compound  space group  system  method  fractional {2−17} facet area of the equilibrium crystal shape (ECS) [%]
trigonal Na₂Sc₂₄Sb₆N₂₁  P3̄1m, #162  face: (2 -1 7)  DFT (r2SCAN)  51